Relaxed structures from a DFT study of interstitial O at the Ga core of the 90° Shockley partial in GaAs (F-43m)

They can include metastable forms and reference structures, such as a clean host or a free molecule. Learned potentials proposed many of the starting structures, and made any amorphous part.

The defect in the dipole's cell (As288Ga288O), relaxed in r2SCAN:
577
Lattice="19.6274 -19.6999 0.0151 21.968 19.6999 -0.0305 0 0 16.0337" pbc="T T T"
Ga 22.724 -15.999 0.01
As 15.681 -13.528 0.01
As 22.625 -13.542 0.007
Ga 18.004 -12.708 0.011
As 10.984 -10.249 0.02
As 17.972 -10.248 0.007
Ga 20.293 -9.435 0.005
As 20.329 -6.976 0.005
As 27.2 -6.994 0
Ga 22.646 -6.154 0.001
Ga 29.502 -6.203 0.019
Ga 8.589 -6.11 0.02
Ga 15.711 -6.135 0
As 8.494 -3.655 0.026
As 22.771 -3.693 -0.001
As 29.558 -3.745 0.013
As 18.557 -0.421 -0.007
Ga 1.095 0.418 0.018
As 35.444 2.83 0.004
As 21.152 2.873 -0.007
Ga 23.48 3.71 -0.008
Ga 37.756 3.715 -0.012
Ga 16.654 3.756 -0.002
As 30.604 6.11 0.031
As 16.714 6.189 0.004
As 23.585 6.164 -0.003
Ga 19.006 6.992 -0.003
Ga 25.913 6.978 0.002
Ga 32.941 6.962 -0.001
As 12.13 9.41 -0.015
As 19.019 9.438 0.001
As 25.945 9.438 -0.001
Ga 14.425 10.204 0.024
Ga 21.314 10.263 -0.007
Ga 28.27 10.263 0.011
As 21.267 12.717 -0.011
As 28.24 12.727 -0.006
Ga 16.679 13.464 -0.01
Ga 23.567 13.54 -0.016
Ga 18.834 16.801 -0.023
As 3.433 -0.413 0.073
Ga 7.91 0.395 0.058
Ga 30.588 3.624 0.086
As 14.397 12.643 0.067
Ga 31.866 -3.015 0.216
Ga 13.915 0.624 0.258
As 32.425 -0.625 0.723
Ga 11.68 0.625 1.298
As 34.718 -0.614 1.742
As 12.302 -3.561 1.829
Ga 12.198 -6.04 1.949
As 28.792 -0.474 1.949
Ga 24.336 0.427 1.931
As 10.983 2.937 1.89
Ga 8.705 7.003 1.945
As 16.98 -16.813 2.011
Ga 19.286 -15.984 2.015
As 19.171 -13.532 2.012
As 26.047 -13.515 1.989
Ga 14.475 -12.74 2.016
Ga 21.479 -12.717 2.009
As 14.47 -10.258 2.008
As 21.441 -10.262 2.007
As 28.305 -10.264 1.988
Ga 30.613 -9.512 2.001
Ga 9.823 -9.387 2.028
Ga 16.806 -9.43 2.014
Ga 23.744 -9.437 2.006
As 30.602 -7.084 2.008
As 16.848 -6.962 2.017
As 23.771 -6.984 2.005
As 9.84 -6.896 2.011
Ga 19.185 -6.15 2.01
Ga 26.074 -6.177 2.001
As 4.905 -3.69 1.996
As 19.319 -3.69 2.014
As 26.168 -3.719 1.998
Ga 35.097 -3.034 2.007
Ga 21.654 -2.857 2
Ga 28.469 -2.932 2.013
Ga 7.183 -2.808 1.985
Ga 14.732 -2.797 1.963
As 21.984 -0.409 1.982
Ga 17.532 0.417 2.023
Ga 39.265 0.434 1.971
As 4.238 2.868 1.998
As 17.732 2.876 2.002
As 24.644 2.874 1.986
Ga 34.155 3.579 2.009
Ga 6.498 3.742 1.966
Ga 20.031 3.701 2.001
Ga 27.014 3.673 1.997
Ga 13.225 3.827 1.964
As 27.091 6.142 2
As 34.103 6.079 1.995
As 13.274 6.244 1.999
As 20.131 6.155 2.002
Ga 29.438 6.95 2.042
Ga 15.578 6.988 2.008
Ga 22.436 6.985 2.002
As 15.578 9.422 2.024
As 22.464 9.442 2
As 29.464 9.438 2.016
Ga 17.866 10.241 2.007
Ga 24.776 10.264 2.001
As 17.822 12.688 2.006
As 24.737 12.722 1.995
Ga 20.105 13.524 1.995
Ga 27.051 13.555 1.993
As 19.983 15.977 1.982
Ga 22.258 16.818 1.976
As 21.949 19.275 1.985
Ga 32.885 -6.304 2.115
As 15.248 -0.382 2.05
Ga 4.64 0.419 2.063
As 31.71 2.775 2.138
As 32.848 -3.872 2.239
As 7.016 -0.353 2.191
Ga 31.034 0.4 2.454
As 11.893 -0.257 3.64
Ga 11.483 -2.629 3.917
As 38.068 -0.427 3.914
Ga 27.649 0.408 3.904
Ga 35.688 0.418 3.879
Ga 9.86 3.786 3.923
As 9.846 6.221 3.94
As 20.437 -16.823 4.018
Ga 22.732 -15.999 4.02
As 15.678 -13.54 4.015
As 22.62 -13.548 4.014
Ga 18.002 -12.716 4.014
Ga 24.913 -12.728 4.007
As 10.986 -10.257 4.028
As 17.974 -10.258 4.013
As 24.866 -10.281 4.007
Ga 27.16 -9.483 3.997
Ga 13.311 -9.385 4.006
Ga 20.294 -9.441 4.011
As 20.332 -6.983 4.01
As 27.157 -7.048 4.005
As 13.339 -6.897 3.983
Ga 29.465 -6.336 4.011
Ga 22.644 -6.155 4.007
Ga 8.661 -6.088 4.034
Ga 15.695 -6.101 4.02
As 29.458 -3.92 4.001
As 36.224 -3.768 4.032
As 22.767 -3.699 4.002
As 8.258 -3.615 4.049
As 15.801 -3.635 4.028
Ga 3.731 -2.875 4.021
Ga 25.078 -2.876 3.998
Ga 18.18 -2.844 4.016
As 3.434 -0.42 4.02
As 25.353 -0.422 3.973
Ga 1.118 0.422 3.996
Ga 20.887 0.422 4.022
Ga 14.15 0.473 4.046
As 28.153 2.831 4.025
As 14.326 2.922 3.958
As 21.163 2.873 4.003
As 35.415 2.861 3.996
As 7.58 2.962 3.985
Ga 16.614 3.711 4.002
Ga 23.492 3.702 3.995
Ga 37.753 3.703 3.978
As 16.694 6.158 4.012
As 23.596 6.162 4.001
Ga 32.943 6.949 4.009
Ga 12.135 7.012 4.002
Ga 18.99 6.971 4.006
Ga 25.924 6.982 4.002
As 12.125 9.44 4.009
As 19.009 9.42 4.007
As 25.958 9.449 4.002
Ga 14.434 10.191 4.037
Ga 21.304 10.251 4.005
Ga 28.285 10.289 4.012
As 21.258 12.706 4
As 28.272 12.772 4.002
Ga 16.679 13.481 4.019
Ga 23.556 13.53 3.997
As 23.414 15.983 3.987
Ga 18.836 16.819 3.98
O 9.65 -2.536 4.085
As 18.543 -0.402 4.073
Ga 30.572 3.616 4.133
As 30.599 6.103 4.074
As 14.415 12.621 4.078
Ga 31.666 -3.044 4.242
Ga 8.103 0.557 4.274
As 31.155 -0.639 4.77
Ga 10.339 0.572 5.309
As 28.853 -0.622 5.763
As 34.773 -0.478 5.928
Ga 39.243 0.422 5.929
As 10.949 2.91 5.902
As 16.957 -16.822 6.017
Ga 19.271 -15.995 6.02
As 19.161 -13.54 6.022
As 26.048 -13.515 6.021
Ga 14.511 -12.698 6.02
Ga 21.472 -12.726 6.019
As 21.433 -10.269 6.018
As 28.308 -10.266 6
As 14.489 -10.231 6.008
Ga 30.607 -9.487 6.029
Ga 9.826 -9.393 6.035
Ga 16.821 -9.42 6.015
Ga 23.735 -9.448 6.009
As 30.599 -7.056 6.038
As 16.861 -6.961 6.011
As 23.757 -6.997 6.013
As 9.846 -6.902 6.042
Ga 26.06 -6.206 6.01
Ga 19.195 -6.15 6.014
Ga 12.203 -6.045 6.007
As 26.128 -3.759 6.011
As 19.329 -3.695 6.01
As 12.308 -3.563 6.029
Ga 28.425 -3.026 5.985
Ga 21.662 -2.863 6.01
Ga 35.07 -2.943 6.018
As 21.999 -0.416 6.018
Ga 24.314 0.439 5.998
As 4.235 2.875 6.013
As 17.711 2.87 6.013
As 24.627 2.884 6.009
Ga 6.506 3.742 6.009
Ga 13.234 3.717 5.971
Ga 20.024 3.688 6.006
Ga 26.981 3.701 6.003
Ga 34.235 3.694 6.038
As 20.125 6.147 6.009
As 13.258 6.165 5.991
As 27.08 6.162 6.015
As 34.157 6.157 6.012
Ga 8.711 6.994 5.96
Ga 15.555 6.959 6.018
Ga 22.434 6.972 6.005
Ga 29.423 6.978 6.05
As 15.57 9.401 6.039
As 22.46 9.429 6.007
As 29.458 9.456 6.023
Ga 17.863 10.22 6.012
Ga 24.771 10.246 6.007
As 17.829 12.666 6.011
As 24.725 12.702 6.002
Ga 20.105 13.529 6.003
Ga 27.036 13.527 6.01
As 19.984 15.986 5.991
Ga 22.261 16.827 5.995
As 21.966 19.288 5.967
Ga 32.893 -6.292 6.092
As 4.864 -3.727 6.055
Ga 7.124 -2.84 6.105
Ga 14.696 -2.773 6.075
As 6.748 -0.409 6.09
Ga 4.472 0.414 6.056
Ga 17.354 0.424 6.076
As 32.86 -3.858 6.173
As 14.971 -0.319 6.197
As 31.909 2.828 6.152
Ga 32.548 0.445 6.459
As 10.208 -0.383 7.63
Ga 10.816 -2.765 7.881
As 25.514 -0.421 7.939
Ga 27.904 0.419 7.898
Ga 35.925 0.394 7.884
Ga 9.881 3.764 7.918
As 20.429 -16.823 8.027
Ga 22.724 -15.999 8.026
As 15.681 -13.528 8.028
As 22.625 -13.542 8.023
Ga 18.004 -12.708 8.028
Ga 24.91 -12.688 8.013
As 10.985 -10.251 8.043
As 17.972 -10.248 8.025
As 24.88 -10.243 8.014
Ga 13.32 -9.412 8.017
Ga 20.293 -9.435 8.023
Ga 27.183 -9.443 8.004
As 20.329 -6.976 8.023
As 27.2 -6.994 8.015
As 13.362 -6.941 7.996
Ga 22.646 -6.154 8.019
Ga 29.502 -6.203 8.035
Ga 8.589 -6.111 8.035
Ga 15.713 -6.136 8.019
As 36.215 -3.795 8.005
As 8.492 -3.657 8.025
As 15.864 -3.681 8.027
As 22.771 -3.693 8.018
As 29.558 -3.745 8.028
Ga 18.217 -2.865 8.025
Ga 25.088 -2.864 8.01
As 18.556 -0.422 8.022
As 38.219 -0.434 7.967
Ga 1.097 0.419 8.04
Ga 20.871 0.424 8.004
As 35.444 2.83 8.021
As 7.635 2.872 7.994
As 21.152 2.872 8.015
As 28.19 2.859 7.984
As 14.366 3.003 8.006
Ga 23.48 3.709 8.012
Ga 37.756 3.715 8.005
Ga 16.648 3.751 8.015
As 30.604 6.11 8.048
As 9.842 6.199 7.96
As 16.712 6.186 8.022
As 23.585 6.163 8.015
Ga 12.138 6.978 7.992
Ga 19.004 6.99 8.015
Ga 25.913 6.977 8.02
Ga 32.942 6.962 8.019
As 12.13 9.409 8.004
As 19.017 9.436 8.02
As 25.945 9.437 8.016
Ga 14.425 10.203 8.043
Ga 21.312 10.261 8.012
Ga 28.27 10.262 8.029
As 21.266 12.716 8.009
As 28.24 12.725 8.015
Ga 16.679 13.464 8.008
Ga 23.566 13.539 8.011
As 23.419 15.993 8.013
Ga 18.833 16.8 7.999
Ga 3.738 -2.866 8.07
As 3.436 -0.411 8.095
Ga 7.913 0.392 8.069
Ga 30.588 3.624 8.103
As 14.397 12.643 8.085
Ga 31.866 -3.015 8.231
Ga 13.903 0.619 8.279
As 32.425 -0.625 8.739
Ga 11.655 0.605 9.314
As 34.717 -0.614 9.759
As 12.235 -3.563 9.858
Ga 24.338 0.427 9.95
As 10.976 2.927 9.907
As 16.98 -16.813 10.029
Ga 19.287 -15.983 10.033
As 19.172 -13.532 10.029
As 26.048 -13.513 10.003
Ga 14.474 -12.74 10.034
Ga 21.479 -12.717 10.026
As 14.47 -10.258 10.029
As 21.442 -10.262 10.023
As 28.305 -10.263 10.004
Ga 30.612 -9.511 10.017
Ga 9.817 -9.383 10.048
Ga 16.806 -9.431 10.033
Ga 23.744 -9.438 10.022
As 30.601 -7.083 10.024
As 16.846 -6.963 10.038
As 23.772 -6.985 10.021
As 9.827 -6.891 10.033
Ga 19.184 -6.153 10.03
Ga 26.075 -6.177 10.017
Ga 12.179 -6.042 9.96
As 5.013 -3.667 10.045
As 19.322 -3.693 10.04
As 26.17 -3.72 10.014
Ga 35.094 -3.034 10.024
Ga 21.656 -2.858 10.022
Ga 28.47 -2.932 10.029
Ga 14.686 -2.806 9.993
As 28.793 -0.474 9.966
As 21.987 -0.41 10.003
Ga 17.51 0.411 10.047
Ga 39.265 0.435 9.99
As 4.24 2.87 10.015
As 17.722 2.869 10.02
As 24.645 2.874 10.005
Ga 34.155 3.579 10.026
Ga 6.498 3.746 9.973
Ga 20.024 3.698 10.02
Ga 27.014 3.673 10.015
Ga 13.216 3.818 9.984
As 27.091 6.142 10.018
As 34.103 6.078 10.014
As 13.27 6.237 10.017
As 20.129 6.154 10.019
Ga 8.705 7.005 9.959
Ga 15.574 6.982 10.026
Ga 22.436 6.987 10.02
As 15.577 9.418 10.042
As 22.469 9.445 10.018
As 29.463 9.436 10.033
Ga 17.865 10.238 10.025
Ga 24.783 10.272 10.019
As 17.821 12.686 10.024
As 24.753 12.733 10.014
Ga 20.104 13.522 10.015
Ga 27.07 13.573 10.021
As 19.977 15.975 10.007
Ga 22.25 16.817 10.012
As 21.948 19.275 10.004
Ga 32.884 -6.304 10.131
Ga 7.343 -2.791 10.08
As 15.22 -0.397 10.075
Ga 4.646 0.421 10.082
Ga 29.438 6.949 10.059
As 7.032 -0.339 10.216
As 31.71 2.775 10.155
As 32.845 -3.872 10.255
Ga 31.035 0.4 10.471
As 11.762 -0.36 11.649
Ga 11.198 -2.749 11.928
As 38.065 -0.427 11.93
Ga 27.652 0.408 11.92
Ga 35.686 0.418 11.896
Ga 9.864 3.795 11.937
As 20.44 -16.823 12.035
Ga 22.735 -15.997 12.037
As 15.678 -13.54 12.033
As 22.621 -13.547 12.03
Ga 18.002 -12.717 12.031
Ga 24.913 -12.728 12.023
As 10.982 -10.255 12.045
As 17.975 -10.259 12.03
As 24.867 -10.281 12.024
Ga 27.16 -9.482 12.013
Ga 13.306 -9.38 12.023
Ga 20.295 -9.443 12.028
As 20.333 -6.986 12.027
As 27.157 -7.048 12.021
As 13.324 -6.892 12.001
Ga 29.465 -6.335 12.028
Ga 22.646 -6.158 12.024
Ga 15.683 -6.105 12.038
Ga 8.671 -5.996 12.046
As 29.458 -3.919 12.018
As 36.216 -3.769 12.049
As 22.772 -3.702 12.02
As 15.781 -3.639 12.046
As 8.697 -3.49 12.049
Ga 3.776 -2.877 12.037
Ga 25.083 -2.877 12.015
Ga 18.167 -2.847 12.034
As 3.439 -0.422 12.034
As 25.356 -0.423 11.99
Ga 1.121 0.422 12.012
Ga 20.883 0.421 12.038
As 28.154 2.831 12.042
As 14.29 2.87 11.972
As 21.162 2.873 12.019
As 35.415 2.861 12.013
As 7.579 2.993 12.005
Ga 16.585 3.683 12.018
Ga 23.492 3.704 12.012
Ga 37.753 3.703 11.995
As 16.682 6.138 12.028
As 9.847 6.228 11.956
As 23.598 6.166 12.017
Ga 12.136 7.014 12.018
Ga 18.98 6.96 12.022
Ga 25.927 6.991 12.019
Ga 32.942 6.951 12.026
As 12.125 9.442 12.025
As 19.007 9.413 12.023
As 25.968 9.46 12.018
Ga 21.304 10.25 12.022
Ga 28.299 10.306 12.028
As 21.263 12.706 12.017
As 28.303 12.79 12.017
Ga 16.678 13.48 12.035
Ga 23.563 13.534 12.014
As 23.443 15.988 12.005
Ga 18.825 16.819 11.998
As 18.536 -0.405 12.089
Ga 14.062 0.397 12.061
Ga 30.572 3.616 12.15
As 30.599 6.102 12.09
Ga 14.433 10.192 12.054
As 14.414 12.621 12.095
Ga 31.665 -3.043 12.259
Ga 8.075 0.603 12.305
As 31.155 -0.638 12.787
Ga 10.315 0.594 13.349
As 28.854 -0.622 13.78
As 34.773 -0.478 13.945
Ga 39.242 0.423 13.944
As 10.945 2.92 13.921
As 16.958 -16.822 14.033
Ga 19.272 -15.995 14.036
As 19.162 -13.54 14.038
As 26.046 -13.509 14.041
Ga 14.511 -12.697 14.036
Ga 21.472 -12.726 14.037
As 21.434 -10.27 14.035
As 28.307 -10.263 14.017
As 14.487 -10.23 14.023
Ga 30.607 -9.486 14.046
Ga 9.818 -9.386 14.048
Ga 16.82 -9.421 14.032
Ga 23.736 -9.449 14.027
As 16.859 -6.962 14.025
As 23.758 -6.999 14.03
As 9.826 -6.895 14.049
Ga 19.194 -6.152 14.029
Ga 26.061 -6.207 14.028
Ga 12.175 -6.044 14.027
As 26.131 -3.759 14.028
As 4.988 -3.697 14.034
As 19.331 -3.697 14.019
As 12.225 -3.558 14.03
Ga 28.426 -3.026 14.003
Ga 21.664 -2.864 14.022
Ga 35.066 -2.942 14.036
Ga 7.302 -2.81 14.032
As 22.002 -0.417 14.031
Ga 24.316 0.439 14.013
As 4.237 2.875 14.03
As 17.704 2.866 14.027
As 24.628 2.884 14.024
Ga 6.504 3.75 14.036
Ga 13.236 3.712 13.985
Ga 20.02 3.688 14.02
Ga 26.981 3.702 14.018
As 20.125 6.147 14.025
As 13.257 6.162 14.006
As 27.08 6.163 14.03
As 34.156 6.157 14.028
Ga 8.71 6.998 13.977
Ga 15.554 6.957 14.033
Ga 22.435 6.976 14.021
As 22.466 9.435 14.023
As 29.457 9.455 14.04
Ga 17.863 10.219 14.027
Ga 24.78 10.258 14.022
As 17.829 12.665 14.026
As 24.743 12.717 14.016
Ga 20.104 13.528 14.017
Ga 27.058 13.55 14.014
As 19.98 15.986 14
Ga 22.257 16.826 13.995
As 21.964 19.287 13.979
As 30.599 -7.056 14.055
Ga 32.892 -6.292 14.109
Ga 14.645 -2.778 14.075
As 6.75 -0.401 14.11
Ga 4.468 0.412 14.072
Ga 17.34 0.42 14.085
Ga 34.235 3.695 14.055
Ga 29.422 6.978 14.066
As 15.57 9.399 14.054
As 32.857 -3.858 14.19
As 14.948 -0.329 14.208
As 31.909 2.828 14.169
Ga 32.548 0.445 14.477
As 10.209 -0.377 15.67
Ga 10.816 -2.76 15.95
Ga 27.904 0.419 15.914
Ga 35.925 0.394 15.9
Ga 9.879 3.77 15.941
As 20.429 -16.824 16.043
Ga 24.909 -12.687 16.034
As 24.879 -10.242 16.033
Ga 13.318 -9.41 16.031
Ga 27.183 -9.443 16.022
As 13.359 -6.938 16.007
As 36.215 -3.794 16.02
As 15.861 -3.679 16.017
Ga 3.744 -2.865 16.017
Ga 18.215 -2.865 16.027
Ga 25.088 -2.864 16.026
As 25.514 -0.421 15.954
As 38.219 -0.434 15.982
Ga 20.872 0.424 16.013
As 7.635 2.875 16.018
As 28.189 2.859 16
As 14.373 3.008 16.02
As 9.841 6.204 15.976
Ga 12.139 6.979 16.007
As 23.423 15.994 15.997
